DFT results

Al [Fm-3m], cleavage fracture along a (111) sheet of N_i defects, 1 N per 4 primitive in-plane unit cells (planar density 3.63 × 10¹⁴ cm⁻²), electrically neutral cell, fracture plane between layers initially 2.30 Å apart by DFT (r2SCAN) → energy per unit area to pull the two half-crystals rigidly apart by 2.2 Å 1.569 J/m², decohesion energy for complete rigid separation 1.706 J/m²
Si [Fd-3m], cleavage fracture along a (111) sheet of F_i defects, 1 F per 4 primitive in-plane unit cells (planar density 1.95 × 10¹⁴ cm⁻²), electrically neutral cell, fracture plane between layers initially 2.36 Å apart by DFT (r2SCAN) → energy per unit area to pull the two half-crystals rigidly apart by 0.25 Å 0.227 J/m², energy per unit area to pull the two half-crystals rigidly apart by 0.45 Å 0.558 J/m², energy per unit area to pull the two half-crystals rigidly apart by 0.65 Å 0.890 J/m², energy per unit area to pull the two half-crystals rigidly apart by 0.9 Å 1.277 J/m², energy per unit area to pull the two half-crystals rigidly apart by 1.4 Å 1.912 J/m², energy per unit area to pull the two half-crystals rigidly apart by 2.2 Å 2.323 J/m²
Co [P63/mmc], brittle cleavage along a (0001) sheet of Mo solutes occupying Co lattice sites, 1 Mo per 4 primitive in-plane unit cells (planar density 4.78 × 10¹⁴ cm⁻²), electrically neutral cell, fracture plane between layers initially 1.98 Å apart by DFT-PBEsol → energy per unit area to pull the two half-crystals rigidly apart by 0.25 Å 0.410 J/m², energy per unit area to pull the two half-crystals rigidly apart by 0.45 Å 1.072 J/m², energy per unit area to pull the two half-crystals rigidly apart by 0.55 Å 1.438 J/m², energy per unit area to pull the two half-crystals rigidly apart by 0.65 Å 1.802 J/m², energy per unit area to pull the two half-crystals rigidly apart by 0.9 Å 2.659 J/m², energy per unit area to pull the two half-crystals rigidly apart by 1.4 Å 3.928 J/m²
SiC [P63mc], cleavage fracture along a (0001) sheet of H_i defects, polytype 4H, H areal density 12.2 atoms/nm² (1 per primitive in-plane cell), uncharged cell, interlayer spacing 1.89 Å at the cut, Si and C terminations on opposite sides by DFT (r2SCAN) (remark: may depend on the slab's thickness; the guests by themselves already part the crystal) → decohesion energy for complete rigid separation 0.161 J/m²